hybrid DFT (HSE06) gives Rb2PdF6 (space group P-3m1) (remark: doubtful) an average electron effective mass of 3.79 m0.
rMGGAC predicts that Mg2AsN3 (space group Cmc21) has an average electron effective mass of 0.29 m0.
r2SCAN+D3(BJ)-ATM predicts that ordered ZnSn0.5Si0.5AsP (space group P1) has an average electron effective mass of 0.38 m0.
mBEEF gives Ba3CaSbTe2Cl (space group Immm) an average electron effective mass of 0.44 m0.
r2SCAN+D3(BJ) predicts that Na5F4Br (space group I4/m) has an average electron effective mass of 0.49 m0.
WC gives LiAuS (space group Cmcm) an average electron effective mass of 0.39 m0.
DFT (r2SCAN) predicts that LaSc2In3N6 (space group P3m1) has an average electron effective mass of 0.65 m0.
DFT (PBEsol) predicts that Fr2AsCl5 (space group I4mm) has an average electron effective mass of 1.70 m0.
DFT (r2SCAN) predicts that ordered Cd0.5Mg0.5Se0.25Te0.75 (space group R3m) has an average electron effective mass of 0.17 m0.
HLE16 predicts that MgPb2S2Se (space group I4/mmm) has an average electron effective mass of 0.32 m0.
hybrid DFT (HSE06) predicts that ordered PbMgS0.5TeSe0.5 (space group Amm2) has an average electron effective mass of 0.17 m0.
hybrid DFT (HSE06) predicts that KLi2P (space group R3m) has an average electron effective mass of 0.27 m0.
DFT (r2SCAN) predicts that ZrGeO4 (zirconium orthogermanate) (space group Cmmm) has an average electron effective mass of 0.40 m0.
mBEEF gives LiSrIrH6 (space group F-43m) an average electron effective mass of 0.55 m0.
DFT (PBEsol) gives CrCdGaF6 (space group P312) an average electron effective mass of 1.55 m0.
DFT (r2SCAN) gives GaB2NP2 (space group P3m1) an average electron effective mass of 0.24 m0.